Within r²SCAN on HSE06 geometries, the point defect Pd_Zr in m-zirconium(IV) oxide (charge -1, spin 1/2, about C1 symmetry, nucleus: O with 1 Pd at 2.14 Å and 3 Zr at 2.16 to 2.27 Å, 2.14 Å from the atom with the most spin) (remark: in a test radical the isotropic part was over 25% off the all-electron value) is found to have an isotropic part of the ¹⁷O hyperfine tensor of -10.4 MHz and an electron–nuclear dipolar coupling constant T for ¹⁷O (A∥ = A_iso + 2T) of -2.95 MHz.

Within HSE06, N_O–Zn_Al in alpha-aluminum(III) oxide (R-3c) (charge +1, spin 1/2, about C1 symmetry, nucleus: O with 1 N at 1.42 Å, 1 Zn at 1.97 Å and 2 Al at 1.99 to 2.16 Å, 1.42 Å from the atom with the most spin) (remark: this charge is never the stable one) is found to have an isotropic part of the ¹⁷O hyperfine tensor of -14.3 MHz, an electron–nuclear dipolar coupling constant T for ¹⁷O (A∥ = A_iso + 2T) of -23.3 MHz, an e²qQ/h for ¹⁷O of -12.5 MHz, an electric field gradient asymmetry parameter of 0.50, an integrated spin magnetization in the atom's Voronoi volume of 0.114 electrons and a s-projected spin magnetization within the atom's PAW sphere of 0.002 electrons.

The point defect Cr_Ti in anatase titanium(IV) oxide (charge +1, spin 1/2, about Cs symmetry, nucleus: O with 3 Ti at 1.92 to 2.00 Å, 4.1 Å from the atom with the most spin, mean of 2 alike) was studied in HSE06, where its isotropic part of the ¹⁷O hyperfine tensor equals 0.67 MHz, its electron–nuclear dipolar coupling constant T for ¹⁷O (A∥ = A_iso + 2T) equals 0.47 MHz, its e²qQ/h for ¹⁷O equals -1.22 MHz, its electric field gradient asymmetry parameter equals 0.66, its integrated spin magnetization in the atom's Voronoi volume equals -0.003 electrons and its N_p↑ − N_p↓ in the atom's PAW sphere equals -0.003 electrons.

Fe_Ga–H_i in beta-gallium sesquioxide (C2/m) (charge 0, spin 2, on the Ga site with 6 O at a mean 2.00 Å, about C1 symmetry, nucleus: O with 2 Ga at 1.81 to 1.82 Å and 1 Fe at 1.99 Å, 1.99 Å from the atom with the most spin) was studied in PBEsol on HSE06 geometries, where its isotropic part of the ¹⁷O hyperfine tensor equals -14.4 MHz, its electron–nuclear dipolar coupling constant T for ¹⁷O (A∥ = A_iso + 2T) equals -1.01 MHz, its e²qQ/h for ¹⁷O equals 5.74 MHz and its integrated spin magnetization in the atom's Voronoi volume equals 0.093 electrons.

Within DD-PBE0 on HSE06 geometries, Si_Hf–Sn_Hf in baddeleyite-type hafnium(IV) oxide (charge +1, spin 1/2, about C1 symmetry, nucleus: O with 1 O at 2.14 Å and 3 Hf at 2.14 to 2.18 Å, with the most spin) is found to have an isotropic part of the ¹⁷O hyperfine tensor of -74.6 MHz, an electron–nuclear dipolar coupling constant T for ¹⁷O (A∥ = A_iso + 2T) of -96.4 MHz, an e²qQ/h for ¹⁷O of -8.77 MHz and an integrated spin magnetization in the atom's Voronoi volume of 0.596 electrons.

Within r²SCAN on HSE06 geometries, Al_Zr–N_O in hafnium zirconate (Pc) (polar orthorhombic phase, Hf and Zr in alternate (001) planes, charge +3, spin 1/2, on the O site with 1 Hf and 2 Zr at a mean 2.11 Å, about C1 symmetry, nucleus: O with 1 N at 1.35 Å and 2 Hf at 2.22 to 2.30 Å, 1.35 Å from the atom with the most spin) (remark: in a test radical the isotropic part was over 25% off the all-electron value) is found to have an isotropic part of the ¹⁷O hyperfine tensor of -20.4 MHz and an electron–nuclear dipolar coupling constant T for ¹⁷O (A∥ = A_iso + 2T) of -22.9 MHz.

The point defect Cu_Mg in magnesium monoxide (Fm-3m) (charge 0, spin 1/2, about D4h symmetry, nucleus: O with 5 Mg at 2.06 to 2.10 Å and 1 Cu at 2.16 Å, 2.16 Å from the atom with the most spin, mean of 4 alike) was studied in HSE06, where its isotropic part of the ¹⁷O hyperfine tensor equals -9.25 MHz, its electron–nuclear dipolar coupling constant T for ¹⁷O (A∥ = A_iso + 2T) equals -4.62 MHz, its e²qQ/h for ¹⁷O equals -1.02 MHz, its electric field gradient asymmetry parameter equals 0.16, its integrated spin magnetization in the atom's Voronoi volume equals 0.020 electrons and its s-projected spin magnetization within the atom's PAW sphere equals 0.001 electrons.

Within r²SCAN on HSE06 geometries, N on O's site next to N on O's site in alpha-quartz GeO2 (P3121) (charge +1, spin 1/2, about C1 symmetry, nucleus: O with 2 Ge at 1.73 to 1.74 Å, 3.84 Å from the atom with the most spin) (remark: in a test radical the isotropic part was over 25% off the all-electron value) is found to have an isotropic part of the ¹⁷O hyperfine tensor of -3.63 MHz and an electron–nuclear dipolar coupling constant T for ¹⁷O (A∥ = A_iso + 2T) of -3.32 MHz.

Within DD-PBE0 on HSE06 geometries, Ge on Y's site next to interstitial O in cubic Y2O3 (Ia-3) (charge +2, spin 1/2, on the Y site with 6 O at a mean 2.28 Å, about C1 symmetry, nucleus: O with 4 Y at 2.23 to 2.34 Å, 2.73 Å from the atom with the most spin) is found to have an isotropic part of the ¹⁷O hyperfine tensor of -11.0 MHz, an electron–nuclear dipolar coupling constant T for ¹⁷O (A∥ = A_iso + 2T) of -10.1 MHz, an e²qQ/h for ¹⁷O of 0.80 MHz and an integrated spin magnetization in the atom's Voronoi volume of 0.056 electrons.

Within DD-PBE0 on HSE06 geometries, Al_Si–P_Si in sinoite (disilicon dinitride oxide) (charge -1, spin 1/2, about C1 symmetry, nucleus: O with 2 Si at 1.61 to 1.62 Å, 3.88 Å from the atom with the most spin) (remark: this charge is never the stable one) is found to have an isotropic part of the ¹⁷O hyperfine tensor of -7.66 MHz, an electron–nuclear dipolar coupling constant T for ¹⁷O (A∥ = A_iso + 2T) of -0.71 MHz, an e²qQ/h for ¹⁷O of -5.28 MHz and an integrated spin magnetization in the atom's Voronoi volume of 0.006 electrons.

P_Si–Ti_Hf in hafnon (hafnium(IV) silicate) (charge -2, spin 1/2, about C1 symmetry, nucleus: O with 1 Si at 1.62 Å, 1 Ti at 2.11 Å and 1 Hf at 2.21 Å, 2.11 Å from the atom with the most spin) was studied in r²SCAN on HSE06 geometries (remark: in a test radical the isotropic part was over 25% off the all-electron value), where its isotropic part of the ¹⁷O hyperfine tensor equals 2.23 MHz and its electron–nuclear dipolar coupling constant T for ¹⁷O (A∥ = A_iso + 2T) equals -1.01 MHz.

Ge_Si–Mg_Si in quartz (silicon(IV) oxide) (P3221) (charge -1, spin 1/2, about C1 symmetry, nucleus: O with 1 Si at 1.61 Å and 1 Ge at 1.74 Å, 2.86 Å from the atom with the most spin) was studied in HSE06 (remark: HSE06, which gave the structure, may spread the hole too far), where its isotropic part of the ¹⁷O hyperfine tensor equals -0.07 MHz, its electron–nuclear dipolar coupling constant T for ¹⁷O (A∥ = A_iso + 2T) equals -4.38 MHz, its e²qQ/h for ¹⁷O equals -6.72 MHz, its electric field gradient asymmetry parameter equals 0.36, its integrated spin magnetization in the atom's Voronoi volume equals 0.022 electrons and its N_p↑ − N_p↓ in the atom's PAW sphere equals 0.020 electrons.

Within HSE06, the point defect Rh_Zn in wurtzite zinc monoxide (charge +1, spin 1, about C3v symmetry, nucleus: O with 4 Zn at 1.96 to 1.98 Å, 4.97 Å from the atom with the most spin, mean of 6 alike) is found to have an isotropic part of the ¹⁷O hyperfine tensor of -1.46 MHz, an electron–nuclear dipolar coupling constant T for ¹⁷O (A∥ = A_iso + 2T) of -0.45 MHz, an e²qQ/h for ¹⁷O of -0.26 MHz, an electric field gradient asymmetry parameter of 0.61, an integrated spin magnetization in the atom's Voronoi volume of 0.004 electrons and a N_p↑ − N_p↓ in the atom's PAW sphere of 0.004 electrons.

Within HSE06, Re on the Sn site in rutile SnO2 (charge +2, spin 1/2, about D2h symmetry, nucleus: O with 1 Re at 1.90 Å and 2 Sn at 2.21 Å, 1.9 Å from the atom with the most spin, mean of 2 alike) is found to have an isotropic part of the ¹⁷O hyperfine tensor of 1.79 MHz, an electron–nuclear dipolar coupling constant T for ¹⁷O (A∥ = A_iso + 2T) of 2.03 MHz, an e²qQ/h for ¹⁷O of 3.01 MHz, an electric field gradient asymmetry parameter of 0.52, an integrated spin magnetization in the atom's Voronoi volume of -0.013 electrons and a N_p↑ − N_p↓ in the atom's PAW sphere of -0.018 electrons.